DFT results

formula	symmetry	system	theory	result
MgCo2B2	I4/mmm	(100) surface, 3.4 Å film	LDA	work function 4.4 eV
monoclinic sodium orthothioborate (Na3BS3)	C2/c, #15	-	DD-r²SCANH	calculated widest gap near the Fermi level 4.923 eV; calculated gap between filled and empty levels 4.923 eV